Simulation summary

[r2SCAN meta-GGA] C40 NbSi2: density of states within about 0.2 eV of the Fermi level = 0.352 states/eV per atom
[DFT (PBEsol)] Pt6Al2B in Fm-3m, cubic, on the lattice of Rh6Al2B: density of states within about 0.2 eV of the Fermi level = 0.418 states/eV per atom
[DFT-LDA] Ba2Cu2In in Immm: density of states within about 0.2 eV of the Fermi level = 0.685 states/eV per atom
[HSE12s] SrCuO2 in Cmcm, orthorhombic, +2.4% shear strain between [010] and [001]: density of states within about 0.2 eV of the Fermi level = 0.131 states/eV per atom, energy relative to the unstrained cell = 2.113 meV/atom, shear stress = 1.996 GPa